DFT results

| Formula | System | Method | Remark | Thermochemical threshold energy at 0 K [eV] |
|---|---|---|---|---|
| gas-phase dissociative electron attachment e⁻ + TiCp(OH)3 → TiCp(OH)2⁻ + OH | - | B2GP-PLYP-D3(BJ)//ωB97X-D3(BJ) | not checked against measurements; a ground state's spin is unsure | 4.20 |
| gas-phase dissociative ionization e⁻ + SiH2(iPr) → SiH2⁺ + iPr + 2 e⁻ | - | ωB97M-V//ωB97X-D3(BJ) | not checked against measurements | 11.36 |
| gas-phase dissociative ionization e⁻ + Sn(OH)(Me-amd) → Sn(OH)⁺ + Me-amd + 2 e⁻ | Me-amd: N,N'-dimethylacetamidinato | ωB97M-V//ωB97X-D3(BJ) | not checked against measurements | 10.16 |
| gas-phase dissociative electron attachment e⁻ + AsH2(NHtBu) → AsH2⁻ + NHtBu | - | ωB97M-V//ωB97X-D3(BJ) | not checked against measurements | 1.31 |
| gas-phase dissociative ionization e⁻ + InH(OMe) → InH⁺ + OCH3 + 2 e⁻ | - | r2SCAN-D4//ωB97X-D3(BJ) | not checked against measurements | 9.75 |
| gas-phase dissociative ionization e⁻ + SnMe3(acac) → SnMe2(acac) + CH3⁺ + 2 e⁻ | acac: acetylacetonato | ωB97M-V//ωB97X-D3(BJ) | not checked against measurements | 12.58 |
| the gas-phase dissociative ionization e⁻ + WOF4(OMe2) → WF4(OMe2)⁺ + O + 2 e⁻ | - | PBE0-D3(BJ)//ωB97X-D3(BJ) | not checked against measurements | 14.35 |
| Cl⁻ + GeCl(OH)₂⁺ ion-pair channel of gas-phase GeCl₂(OH)₂ under electron impact | - | CCSD(T)//ωB97X-D3(BJ) | not checked against measurements | 8.44 |